According to GGA-PBEsol, orthorhombic Fe3Pd2Ni (Imma) (+1.6% biaxial strain parallel to (001), zero out-of-plane strain) has a magnetic moment of 1.64 μB/atom.

At the GGA-PBEsol level, orthorhombic VIrCoNi (Pmmm) shows a magnetic moment of 0.18 μB/atom.

According to GGA-PBEsol, monoclinic MgMn2Hg2Te5 (Cm) (AFM stacking of FM (010) layers) has a magnetic moment of 0.00 μB/atom.

At the GGA-PBEsol level, tetragonal MoCo3 (I4/mmm) (at the lattice parameters of CrCo3) shows a magnetic moment of 0.28 μB/atom.